Computed values

BEEF-vdW predicts that BiVCl6 (R-3) has an atomic volume of 26.5 A^3/atom.
r2SCAN predicts that Nb2MnIr2NiAl2 (No. 115) (remark: without LO-TO splitting) has a maximum zone-center phonon frequency (no LO-TO splitting) of 352 cm-1.
PET-MAD-S 1.6 (machine-learned potential) gives Cu2HgGeTe4 (No. 5) a ΔE relative to the I-42m configuration of 15.36 meV atom⁻¹.
PET-OMat-S (machine-learned potential) predicts that the barium silver phosphide Ba4AgP (No. 10) has an atomic volume of 51.5 A^3/atom.
SOGGA gives ordered AlSb0.5As0.5 (No. 166) an E_f of 0.06 eV/atom.
r2SCAN gives TaTi3V6W2 (R-3m) (R-3m order with 50% unlike pairs) an atomic volume of 15.3 A^3/atom.
OFR2 gives MoReIrGe (F-43m) an atomic volume of 14.7 A^3/atom.
HSE12s+SOC gives the palladium nickel platinum silicide PdNiPtSi2 (No. 26) (+2.4% equibiaxial strain in (100), other strain components zero) a computed energy band gap of 0.00 eV.